Simulation summary

Q: What does rev-vdW-DF2 give for HfTiS2Se2 (P2/m) (on the lattice of HfZrS2Se2)?
A: The modulus of rigidity (Hill average) is 20.97 GPa, the aggregate Young's modulus Y (VRH) is 48.72 GPa and the Voigt-Reuss-Hill Poisson ratio ν_VRH is 0.162.

Q: What does PET-OMat-S (machine-learned potential) give for NiSi₂TiY₂ (P-4m2)?
A: The modulus of rigidity (Hill average) is 46.69 GPa, the aggregate Young's modulus Y (VRH) is 120.7 GPa, the elastic stiffness coefficient c11 is 149.6 GPa, the elastic stiffness coefficient c12 is 74.16 GPa, the elastic stiffness coefficient c13 is 72.16 GPa and the elastic stiffness coefficient c33 is 139.2 GPa.

Q: What does PET-MAD-S 1.6 (machine-learned potential) give for Ca2PdH4 (I4/mmm)?
A: The modulus of rigidity (Hill average) is 29.53 GPa, the aggregate Young's modulus Y (VRH) is 73.16 GPa, the elastic stiffness coefficient c11 is 98.06 GPa, the elastic stiffness coefficient c12 is 16.87 GPa, the elastic stiffness coefficient c13 is 23.64 GPa and the elastic stiffness coefficient c33 is 95.73 GPa.

Task: estimate the PET-OMAD-S (machine-learned potential) result for Mo₅Nb (P-3m1).
Answer: modulus of rigidity (Hill average) 85.20 GPa, aggregate Young's modulus Y (VRH) 228.8 GPa, elastic stiffness coefficient c11 349.8 GPa, elastic stiffness coefficient c12 179.2 GPa, elastic stiffness coefficient c13 198.1 GPa and elastic stiffness coefficient c33 330.3 GPa

Q: What does GGA-PBEsol give for AlAs₂Ga₂Sb (P3m1)?
A: The modulus of rigidity (Hill average) is 35.03 GPa, the aggregate Young's modulus Y (VRH) is 88.39 GPa, the elastic stiffness coefficient c11 is 112.6 GPa, the elastic stiffness coefficient c12 is 41.10 GPa, the elastic stiffness coefficient c13 is 28.81 GPa and the elastic stiffness coefficient c33 is 134.2 GPa.

Q: What does GGA-PBEsol give for CaCdCl₆In₂ (R3)?
A: The modulus of rigidity (Hill average) is 7.80 GPa, the aggregate Young's modulus Y (VRH) is 21.33 GPa, the elastic stiffness coefficient c11 is 44.55 GPa, the elastic stiffness coefficient c12 is 31.86 GPa and the elastic stiffness coefficient c13 is 20.49 GPa.

Task: estimate the HSE result for MnCo2Zn (Fm-3m) (remark: doubtful).
Answer: modulus of rigidity (Hill average) 58.18 GPa, aggregate Young's modulus Y (VRH) 138.8 GPa, elastic stiffness coefficient c11 112.5 GPa, elastic stiffness coefficient c12 56.83 GPa, elastic stiffness coefficient c44 94.88 GPa and Voigt-Reuss-Hill Poisson ratio ν_VRH 0.193

Q: What does PET-OMat-S (machine-learned potential) give for As₂Ni₃Te₂ (C2/m)?
A: The modulus of rigidity (Hill average) is 38.91 GPa, the aggregate Young's modulus Y (VRH) is 102.5 GPa, the Voigt-Reuss-Hill Poisson ratio ν_VRH is 0.317, the v_L (polycrystal) is 4.345 km s⁻¹, the transverse sound velocity v_t of the polycrystalline aggregate is 2.250 km s⁻¹ and the Debye temperature derived from elastic moduli is 286.5 K.

Q: What does vdW-DF3-opt2 give for indium selenobromide (InSeBr) (P6₃mc) (remark: doubtful: the cell is unstable against strain in DFT)?
A: The modulus of rigidity (Hill average) is 9.87 GPa, the aggregate Young's modulus Y (VRH) is 26.19 GPa, the elastic stiffness coefficient c11 is 58.53 GPa, the elastic stiffness coefficient c12 is 35.18 GPa, the elastic stiffness coefficient c13 is 11.04 GPa and the elastic stiffness coefficient c33 is 26.09 GPa.

Q: What does rVV10 give for SSe₇Sn₃Zr (Cm)?
A: The modulus of rigidity (Hill average) is 15.48 GPa, the aggregate Young's modulus Y (VRH) is 39.82 GPa and the Voigt-Reuss-Hill Poisson ratio ν_VRH is 0.286.

Task: estimate the PET-OMat-S (machine-learned potential) result for CoGe₈Pd₂Ru (C2).
Answer: modulus of rigidity (Hill average) 36.49 GPa, aggregate Young's modulus Y (VRH) 99.03 GPa, Voigt-Reuss-Hill Poisson ratio ν_VRH 0.357, v_L (polycrystal) 4.547 km s⁻¹, transverse sound velocity v_t of the polycrystalline aggregate 2.144 km s⁻¹ and Debye temperature derived from elastic moduli 281.4 K

Task: estimate the GGA-PBEsol result for Na3RuF7 (Cm).
Answer: modulus of rigidity (Hill average) 11.76 GPa, aggregate Young's modulus Y (VRH) 31.06 GPa, largest atomic spin magnetic moment 1.260 μ_B, Voigt-Reuss-Hill Poisson ratio ν_VRH 0.321, v_L (polycrystal) 3.680 km s⁻¹ and transverse sound velocity v_t of the polycrystalline aggregate 1.890 km s⁻¹

Q: What does PET-OMAD-S+D3(BJ) (machine-learned potential) give for BeCd₆Te₇ (R3)?
A: The modulus of rigidity (Hill average) is 14.81 GPa, the aggregate Young's modulus Y (VRH) is 40.22 GPa, the elastic stiffness coefficient c11 is 70.58 GPa, the elastic stiffness coefficient c12 is 36.38 GPa, the elastic stiffness coefficient c13 is 33.45 GPa and the elastic stiffness coefficient c33 is 76.38 GPa.

Task: estimate the r²SCAN result for Cr₃IrN (Pm-3m) (remark: doubtful).
Answer: modulus of rigidity (Hill average) 96.65 GPa, aggregate Young's modulus Y (VRH) 245.4 GPa, elastic stiffness coefficient c11 289.3 GPa, elastic stiffness coefficient c12 121.4 GPa, elastic stiffness coefficient c44 106.2 GPa and Voigt-Reuss-Hill Poisson ratio ν_VRH 0.270

Task: estimate the SevenNet-l3i5 (machine-learned potential) result for Co₂CuO₄Pt (P2/m).
Answer: modulus of rigidity (Hill average) 36.02 GPa, aggregate Young's modulus Y (VRH) 95.81 GPa, Voigt-Reuss-Hill Poisson ratio ν_VRH 0.330, v_L (polycrystal) 4.101 km s⁻¹, transverse sound velocity v_t of the polycrystalline aggregate 2.066 km s⁻¹ and Debye temperature derived from elastic moduli 311.7 K

Q: What does SevenNet-l3i5 (machine-learned potential) give for Mg₃Ni₁₂W (P4/mmm)?
A: The modulus of rigidity (Hill average) is 60.70 GPa, the aggregate Young's modulus Y (VRH) is 161.3 GPa, the elastic stiffness coefficient c11 is 207.8 GPa, the elastic stiffness coefficient c12 is 135.7 GPa, the elastic stiffness coefficient c13 is 130.3 GPa and the elastic stiffness coefficient c33 is 204.8 GPa.

Task: estimate the CHGNet 0.3.0 (machine-learned potential) result for potassium lanthanum sulfide (KLaS₂) (R-3m).
Answer: modulus of rigidity (Hill average) 12.87 GPa, aggregate Young's modulus Y (VRH) 34.40 GPa, elastic stiffness coefficient c11 56.25 GPa, elastic stiffness coefficient c12 27.41 GPa, elastic stiffness coefficient c13 26.23 GPa and elastic stiffness coefficient c33 45.38 GPa

Q: What does PET-MAD-S 1.6 (machine-learned potential) give for Cu₆GaLa₂ (P-3m1)?
A: The modulus of rigidity (Hill average) is 16.81 GPa, the aggregate Young's modulus Y (VRH) is 46.98 GPa, the elastic stiffness coefficient c11 is 86.58 GPa, the elastic stiffness coefficient c12 is 65.13 GPa, the elastic stiffness coefficient c13 is 67.74 GPa and the elastic stiffness coefficient c33 is 122.8 GPa.

Q: What does MACE-MPA-0 (machine-learned potential) give for Al₂Cr₆O (P-3m1) (remark: doubtful: it relaxed to a cell whose proportions differ from the given one's by over 8%)?
A: The modulus of rigidity (Hill average) is 39.21 GPa, the aggregate Young's modulus Y (VRH) is 100.5 GPa, the elastic stiffness coefficient c11 is 97.17 GPa, the elastic stiffness coefficient c12 is 58.02 GPa, the elastic stiffness coefficient c13 is 57.65 GPa and the elastic stiffness coefficient c33 is 171.6 GPa.

Q: What does GGA-PBEsol give for ordered Ga₀.₅Al₀.₅As (C2/m)?
A: The modulus of rigidity (Hill average) is 37.88 GPa, the aggregate Young's modulus Y (VRH) is 95.15 GPa, the Voigt-Reuss-Hill Poisson ratio ν_VRH is 0.256, the estimated Vickers hardness (empirical correlation) is 5.720 GPa and the v_L (polycrystal) is 5.132 km s⁻¹.

Task: estimate the EAM (force field) result for Au₃Co₃Fe (Cm).
Answer: modulus of rigidity (Hill average) 42.28 GPa, aggregate Young's modulus Y (VRH) 117.0 GPa, Voigt-Reuss-Hill Poisson ratio ν_VRH 0.384, v_L (polycrystal) 3.955 km s⁻¹, transverse sound velocity v_t of the polycrystalline aggregate 1.718 km s⁻¹ and Debye temperature derived from elastic moduli 241.8 K

Task: estimate the MACE-MPA-0 (machine-learned potential) result for LiMnPt₂ (Fm-3m) (remark: not the ground state).
Answer: modulus of rigidity (Hill average) 32.75 GPa, aggregate Young's modulus Y (VRH) 91.39 GPa, elastic stiffness coefficient c11 151.1 GPa, elastic stiffness coefficient c12 142.4 GPa, elastic stiffness coefficient c44 89.48 GPa and Voigt-Reuss-Hill Poisson ratio ν_VRH 0.395

Q: What does r²SCAN give for silver aluminium oxide (AgAlO₂) (R-3m) (with the lattice vectors of AgGaO₂)?
A: The modulus of rigidity (Hill average) is 59.97 GPa, the aggregate Young's modulus Y (VRH) is 153.7 GPa, the elastic stiffness coefficient c11 is 220.8 GPa, the elastic stiffness coefficient c12 is 58.13 GPa and the elastic stiffness coefficient c13 is 35.63 GPa.

Task: estimate the r²SCAN result for ordered CuGaS₁.₅Te₀.₅ (C2).
Answer: modulus of rigidity (Hill average) 35.42 GPa, aggregate Young's modulus Y (VRH) 91.74 GPa, Voigt-Reuss-Hill Poisson ratio ν_VRH 0.295, v_L (polycrystal) 4.963 km s⁻¹ and transverse sound velocity v_t of the polycrystalline aggregate 2.676 km s⁻¹